According to SevenNet-0 (machine-learned potential), LaCo12B6 (R-3m) has a K0 of 199 GPa. According to PET-MAD-S 1.6 (machine-learned potential), Pd3Zn2In (P4/mmm) has a K0 of 125 GPa. At the SevenNet-0 (machine-learned potential) level, MgZnSn2As4 (Ama2) shows a K0 of 45 GPa. According to r2SCAN, TlAgCdS2 (P2/c) has a K0 of 26 GPa. At the PBEsol level, A15 V3Pt (Pm-3n) shows a K0 of 240 GPa. According to LDA, LiNbRuSi (F-43m) has a K0 of 201 GPa. According to r2SCAN, SrLiSb (P63/mmc) has a K0 of 36 GPa. At the SevenNet-0 (machine-learned potential) level, Co2CuSn (Fm-3m) shows a K0 of 177 GPa. At the r2SCAN level, V2Ru (I4/mmm) shows a K0 of 252 GPa. At the PET-OMat-S (machine-learned potential) level, Ge5SnS5Se (Pm) shows a K0 of 35 GPa. At the MACE-MPA-0 (machine-learned potential) level, CrFe3 (P63/mmc) shows a K0 of 95 GPa. According to HSE06, HfPdAuAl (F-43m) has a K0 of 160 GPa. At the SevenNet-0 (machine-learned potential) level, HgBe4S5 (I-4) shows a K0 of 73 GPa. According to PET-OMat-S+D3(BJ) (machine-learned potential), ZrSn2S2Se4 (Cm) has a K0 of 33 GPa. At the PET-OMat-S (machine-learned potential) level, MnS (P42/mnm) (remark: not the ground state) shows a K0 of 50 GPa. Experiment gives MnS (Fm-3m) a bulk modulus of 72 GPa. According to PET-OMat-S (machine-learned potential), Fe3PdNi12 (P4/mmm) has a K0 of 179 GPa.